{"compound": "LiSbSn2O6", "space_group": "R3, #146", "method": "PBE", "elastic constant C33 [GPa]": 141.6, "elastic constant C44 [GPa]": 42.98, "Poisson's ratio (Hill average)": 0.297, "longitudinal speed of sound in a polycrystal [km/s]": 4.851, "transverse speed of sound in a polycrystal [km/s]": 2.607, "elastic Debye temperature [K]": 368.9}
{"compound": "ZrFePdSi2", "space_group": "I-4m2", "method": "PBE", "elastic constant C33 [GPa]": 306.5, "elastic constant C44 [GPa]": 85.95, "Poisson's ratio (Hill average)": 0.282, "longitudinal speed of sound in a polycrystal [km/s]": 6.493, "transverse speed of sound in a polycrystal [km/s]": 3.579, "elastic Debye temperature [K]": 483.0}